GGA-PBEsol predicts that beta-Y₂NCl₃ has an electron effective mass of 1.40 m_e. MACE-MPA-0+D3(BJ) (machine-learned potential) predicts that the (001) surface of Mg2GeO4 (Fddd) (13.5 Å film) has a surface energy of 1.4 J/m2. HSE predicts that LaSeO3F (P21/m) has a shortest distance between two atoms of 1.663 Å. HSEsol gives N substituting for C (site 4 of 8) in Nb3Si5C8 (P3m1) (12.5% N) a density of states within about 0.4 eV of the Fermi level of 0.307 states/eV per atom. MGGAC gives Cr₃MnGa₂ (No. 99) a density of states within about 0.4 eV of the Fermi level of 0.719 states/eV per atom. r²SCAN predicts that the (100) surface plane of MgZr₃N₄ (No. 139) (d_slab = 6.8 Å) (remark: doubtful) has a work function of 2.1 eV. DFT-LDA predicts that Li6NCl3 (P-3m1) has a hole mass (harmonic mean over directions) of 1.138 m_e. r2SCAN-L gives La3Ag2Al7 (R-3m) a density of states within about 0.4 eV of the Fermi level of 0.412 states/eV per atom. GGA-PBEsol gives the (110) surface plane of In₂Sn (No. 12) (d_slab = 8.4 Å) a calculated band gap of 0.0 eV. r²SCAN predicts that Bi_As in famatinite-type Cu₃AsSe₄ (1 of 4 replaced) has a density of states within about 0.4 eV of the Fermi level of 0.421 states/eV per atom. HISS+SOC gives Hf₄NbMoC₅N (No. 1) (remark: doubtful: it includes the strain energy of another functional's geometry) an energy of mixing from Hf4NbMoN6 and Hf4NbMoC6 in the Amm2 structure of -9.332 meV/atom. BEEF-vdW predicts that InAl2P2As (I-4m2) (remark: doubtful: it includes the strain energy of another functional's geometry) has a formation energy of -0.4 eV/atom.